Calculated properties

Calculations on F⁻ production by DEA to gas-phase MoHF2 with MoHF as the neutral fragment with B2GP-PLYP-D3(BJ)//ωB97X-D3(BJ) (remark: not checked against measurements) yield an E_th (thermochemical, 0 K) of 2.01 eV.

With B2GP-PLYP-D3(BJ)//ωB97X-D3(BJ), we obtain for the gas-phase dissociative ionization e⁻ + Sn(hmds)2 → Sn(hmds)⁺ + hmds + 2 e⁻ (hmds: bis(trimethylsilyl)amido) (remark: not checked against measurements) an E_th (thermochemical, 0 K) of 9.19 eV.

With r2SCAN-D4//ωB97X-D3(BJ), we obtain for the gas-phase dissociative ionization e⁻ + CrO2H(OiPr) → CrO2H + OiPr⁺ (rearranged) + 2 e⁻ (remark: not checked against measurements; the double hybrid and the other functionals disagree) an E_th (thermochemical, 0 K) of 9.62 eV.

With CCSD(T)//ωB97X-D3(BJ), we obtain for the gas-phase dissociative electron attachment e⁻ + SiH(OH)3 → SiH(OH)2⁻ + OH (remark: not checked against measurements) an E_th (thermochemical, 0 K) of 4.70 eV.

Calculations on the gas-phase dissociative electron attachment e⁻ + GaBr3(CO) → GaBr2(CO) + Br⁻ with CCSD(T)//ωB97X-D3(BJ) (remark: not checked against measurements) yield an E_th (thermochemical, 0 K) of 0.38 eV.

Calculations on the gas-phase dissociative electron attachment e⁻ + TaCl(OEt) → Ta(OEt) + Cl⁻ with PBE0-D3(BJ)//ωB97X-D3(BJ) (remark: not checked against measurements; a ground state's spin is unsure) yield an E_th (thermochemical, 0 K) of 1.90 eV.

Calculations on dissociative electron attachment to gas-phase YFCl2 yielding YFCl⁻ + Cl with ωB97M-V//ωB97X-D3(BJ) (remark: not checked against measurements) yield an E_th (thermochemical, 0 K) of 4.00 eV.

With B2GP-PLYP-D3(BJ)//ωB97X-D3(BJ), we obtain for the polar dissociation of an isolated AsOF molecule to AsO⁺ and F⁻ by electron impact (remark: not checked against measurements) an E_th (thermochemical, 0 K) of 9.68 eV.

Calculations on the gas-phase ion-pair formation e⁻ + SiCl3(acac) → SiCl2(acac)⁺ + Cl⁻ + e⁻ (acac: acetylacetonato) with ωB97M-V//ωB97X-D3(BJ) (remark: not checked against measurements) yield an E_th (thermochemical, 0 K) of 5.36 eV.

With ωB97M-V//ωB97X-D3(BJ), we obtain for the gas-phase ion-pair formation e⁻ + COBr2 → CBr2⁺ + O⁻ + e⁻ (remark: not checked against measurements) an E_th (thermochemical, 0 K) of 14.64 eV.

With CCSD(T)//ωB97X-D3(BJ), we obtain for the Ag⁺ + S + 2e⁻ channel of gas-phase AgS electron ionization (remark: not checked against measurements) an E_th (thermochemical, 0 K) of 9.78 eV.

Calculations on electron attachment to an isolated TaCl4(OAc) molecule with dissociation into neutral TaCl4 and the OAc⁻ anion with r2SCAN-D4//ωB97X-D3(BJ) (remark: not checked against measurements) yield an E_th (thermochemical, 0 K) of 1.26 eV.

Calculations on the gas-phase ion-pair formation e⁻ + Sn(SMe)4 → Sn(SMe)3⁺ + SMe⁻ + e⁻ with r2SCAN-D4//ωB97X-D3(BJ) (remark: not checked against measurements) yield an E_th (thermochemical, 0 K) of 7.47 eV.

Calculations on the appearance of Cl⁺ from gaseous SiFClI under electron impact (co-products: SiFI + 2 e⁻) with r2SCAN-D4//ωB97X-D3(BJ) (remark: not checked against measurements) yield an E_th (thermochemical, 0 K) of 16.17 eV.

Calculations on dissociative electron capture by gaseous SnF4(CO) to form atomic fluorine and SnF3(CO)⁻ (a loose cluster of fragments) with PBE0-D3(BJ)//ωB97X-D3(BJ) (remark: not checked against measurements) yield an E_th (thermochemical, 0 K) of 0.48 eV.

Calculations on the appearance of F⁺ from gaseous CF2ICF2I under electron impact (co-products: CF2ICFI + 2 e⁻) (parent molecule: tetrafluoro-1,2-diiodoethane) with PBE0-D3(BJ)//ωB97X-D3(BJ) yield an E_th (thermochemical, 0 K) of 22.05 eV.

Calculations on the gas-phase dissociative electron attachment e⁻ + FeH2(CO)2 → FeH2(CO)⁻ + CO with PBE0-D3(BJ)//ωB97X-D3(BJ) (remark: not checked against measurements) yield an E_th (thermochemical, 0 K) of -0.26 eV.

Calculations on the gas-phase dissociative ionization e⁻ + Pt(MeCp)Me2 → PtMe2⁺ + MeCp + 2 e⁻ with r2SCAN-D4//ωB97X-D3(BJ) (remark: not checked against measurements) yield an E_th (thermochemical, 0 K) of 10.57 eV.

Calculations on the gas-phase ion-pair formation e⁻ + LiMe → Li⁺ + CH3⁻ + e⁻ with B2GP-PLYP-D3(BJ)//ωB97X-D3(BJ) (remark: not checked against measurements) yield an E_th (thermochemical, 0 K) of 7.43 eV.

Calculations on the gas-phase dissociative ionization e⁻ + HfCl2(OiPr) → HfCl2 + OiPr⁺ (rearranged) + 2 e⁻ with ωB97M-V//ωB97X-D3(BJ) (remark: not checked against measurements) yield an E_th (thermochemical, 0 K) of 10.75 eV.

Calculations on the gas-phase dissociative electron attachment e⁻ + GaMe2(hfac) → GaMe(hfac)⁻ + CH3 (hfac: hexafluoroacetylacetonato) with B2GP-PLYP-D3(BJ)//ωB97X-D3(BJ) (remark: not checked against measurements; a ground state's spin is unsure) yield an E_th (thermochemical, 0 K) of 1.42 eV.

With PBE0-D3(BJ)//ωB97X-D3(BJ), we obtain for the gas-phase dissociative electron attachment e⁻ + Si2H5 → SiH2⁻ + SiH3 (remark: not checked against measurements) an E_th (thermochemical, 0 K) of 1.36 eV.

With r2SCAN-D4//ωB97X-D3(BJ), we obtain for the gas-phase dissociative electron attachment e⁻ + MoCl4(NCMe) → MoCl3(NCMe)⁻ + Cl (NCMe: acetonitrile) (remark: not checked against measurements) an E_th (thermochemical, 0 K) of 1.43 eV.

Calculations on the gas-phase EI fragmentation SiFBr2I + e⁻ → [SiFBrI]⁺ + Br + 2e⁻ with CCSD(T)//ωB97X-D3(BJ) (remark: not checked against measurements) yield an E_th (thermochemical, 0 K) of 11.53 eV.

With r2SCAN-D4//ωB97X-D3(BJ), we obtain for the gas-phase dissociative ionization e⁻ + HfCl2(NEtMe) → HfCl2 + NEtMe⁺ (rearranged) + 2 e⁻ (remark: not checked against measurements) an E_th (thermochemical, 0 K) of 9.49 eV.

Calculations on the gas-phase dissociative ionization e⁻ + Mo(CO)3 → Mo(CO)2⁺ + CO + 2 e⁻ with B2GP-PLYP-D3(BJ)//ωB97X-D3(BJ) (remark: not checked against measurements) yield an E_th (thermochemical, 0 K) of 9.89 eV.

With PBE0-D3(BJ)//ωB97X-D3(BJ), we obtain for dissociative electron attachment to gas-phase H2CS yielding HCS⁻ + H (remark: not checked against measurements) an E_th (thermochemical, 0 K) of 3.02 eV.

With PBE0-D3(BJ)//ωB97X-D3(BJ), we obtain for the gas-phase ion-pair formation e⁻ + LuOF → LuO⁺ + F⁻ + e⁻ (remark: not checked against measurements) an E_th (thermochemical, 0 K) of 9.20 eV.

With ωB97M-V//ωB97X-D3(BJ), we obtain for the gas-phase ion-pair formation e⁻ + SnH3Me → SnH3⁺ + CH3⁻ + e⁻ (remark: not checked against measurements) an E_th (thermochemical, 0 K) of 10.43 eV.

With PBE0-D3(BJ)//ωB97X-D3(BJ), we obtain for dissociative ionization of gaseous B(SH) to B + SH⁺ + 2 e⁻ by electron impact (remark: not checked against measurements) an E_th (thermochemical, 0 K) of 14.47 eV.

With ωB97M-V//ωB97X-D3(BJ), we obtain for the gas-phase dissociative electron attachment e⁻ + AlMe(tBu) → AlMe + tBu⁻ (remark: not checked against measurements) an E_th (thermochemical, 0 K) of 1.34 eV.

Calculations on the gas-phase EI fragmentation InHBr2 + e⁻ → [InBr2]⁺ + H + 2e⁻ with r2SCAN-D4//ωB97X-D3(BJ) (remark: not checked against measurements) yield an E_th (thermochemical, 0 K) of 10.58 eV.